Calculated properties

NbMo (0 1 0) [Cmmm] (slab thickness = 13.8 Å) was studied in GGA-PBE, where its calculated electronic band gap equals 0.00 eV.
A neutral Ge-on-Si antisite (GeSi) (next to 3 Ge and 1 Sn) in SnGeSi [P3m1] (supercell size: 24 atoms) was studied in r²SCAN (remark: doubtful), where its near-Fermi-level density of states (DOS, window half-width ≈ 0.4 eV) equals 0.047 states/eV per atom.
The neutral P vacancy (VP) in Al3PAs2 [I-4m2] (30-atom cell, μi = μi(pure element)) was studied in SevenNet-l3i5 (machine-learned potential), where its E_form equals 3.85 eV.
Mg3ZnO4 (0 1 0) [C2/m] (slab thickness = 6.0 Å) was studied in GGA-PBEsol, where its surface energy σ equals 2.04 J/m².
The (010) surface of TiNbMo2 [Imm2] (8.9 Å film) was studied in r²SCAN, where its surface energy σ equals 2.55 J/m².
Within MACE-MPA-0 (machine-learned potential), the neutral Zn vacancy (VZn) in ZnAg3 [P6_3/mmc] (24-atom host supercell, Zn-rich regime) is found to have an E_form of 0.88 eV.
Within CHGNet 0.3.0 (machine-learned potential), the (11-20) surface of AlGaMgO4 [R3m] (4.7 Å film) is found to have a surface energy σ of 0.62 J/m².
Within GGA-PBEsol, F incorporated on the O sublattice (FO) in rutile GeO2 [P4_2/mnm] (25% F-doped, under -1.6% (001) epitaxial strain) is found to have a calculated energy separation between the highest filled and lowest empty states of 0.000 eV.
Se incorporated on the Cl sublattice (SeCl) in matlockite PbFCl (1 of 8 replaced) was studied in r²SCAN, where its total magnetic moment per cell equals 0.998 μ_B and its largest atomic spin magnetic moment equals 0.502 μ_B.
Be incorporated on the Ga sublattice (BeGa) in wurtzite GaAs [P6_3mc] (1 of 18 replaced) was studied in GGA-PBE, where its calculated largest energy gap near the Fermi level equals 0.568 eV and its calculated energy separation between the highest filled and lowest empty states equals 0.000 eV. As measured, undoped GaAs (phase not stated) has a band gap of 1.42 eV (298 K, direct, high purity).
A sheet of InGaSe2 [P-3m1] (3 layers) was studied in r2SCAN+D4 (remark: doubtful), where its electron affinity equals 4.52 eV.
A two-dimensional structure of HfSnS2Se2 [Pm] (layer count 2) was studied in HSEsol (remark: doubtful: so small a gap may close between the k-points), where its calculated electronic band gap equals 0.04 eV.
TaSiC2 [R3m] was studied in GGA-PBEsol (remark: doubtful: it includes the strain energy of another functional's geometry), where its E_form equals 0.11 eV per atom.
Sn incorporated on the Ga sublattice (SnGa) (site 2 of 3) in Ga3Al5As8 [P3m1] (1 of 9 replaced) was studied in GGA-PBE, where its lattice constant a equals 4.077 Å, its cell length c equals 26.74 Å, its average distance from the impurity site to the 4 nearest atoms equals 2.687 Å and its relative change in mean atomic volume equals 1.388 %.
Within GGA-PBE, the neutral Se vacancy (VSe) (6-fold site) in a sheet of GeSb2Se2Te2 (supercell size: 28 atoms) (remark: doubtful) is found to have an electron affinity of 5.44 eV.
The (001) surface of PdNiGe [P4/nmm] (12.4 Å film) was studied in GGA-PBEsol, where its near-Fermi-level density of states (DOS, window half-width ≈ 0.2 eV) equals 0.200 states/eV per atom.
Mo2S3Se [Cm] was studied in PBE+D3(BJ), where its calculated smallest valence-to-conduction band gap at the same k-point equals 1.422 eV.
A sheet of Sn3SSe5 [Cm] (1 layer) was studied in DFT-LDA, where its orientationally averaged effective hole mass (harmonic average) equals 0.381 m0.
Within GGA-PBE, O incorporated on the N sublattice (ON) (site 3 of 4) in Y6ScGaN8 [C2/m] (doped with 6.25% oxygen) is found to have a calculated largest energy gap near the Fermi level of 0.426 eV and a calculated energy separation between the highest filled and lowest empty states of 0.000 eV.
In incorporated on the W sublattice (InW) in WTaSeTe3 [P3m1] (1 of 4 replaced) was studied in r2SCAN+rVV10 (remark: doubtful: it includes the strain energy of another functional's geometry), where its substitutional energy equals 2.05 eV.
Within GGA-PBEsol, In2Al3P3As2 (11-20) [R3m] (slab thickness = 4.0 Å) is found to have a surface energy σ of 0.63 J/m².
Pb incorporated on the Al sublattice (PbAl) in Ga3AlSb2As2 [P-4m2] (1 of 4 replaced) was studied in PBE+D3 (remark: doubtful: it includes the strain energy of another functional's geometry), where its substitutional energy equals 1.15 eV.
Within DFT-LDA, In3Al3SbP2As3 [P31m] is found to have an orientationally averaged effective hole mass (harmonic average) of 0.101 m0.
Within GGA-PBE, In5AlN6 [R3] is found to have a lattice constant a of 6.065 Å and a cell length c of 16.97 Å.